First-principles data

Compound  Theory  Remark  Fragmentation energy at 0 K [eV]
the gas-phase dissociation WO2S⁻ → WOS + O⁻  ωB97M-V//ωB97X-D3(BJ)  not checked against measurements; a ground state's spin is unsure; spin-contaminated  8.52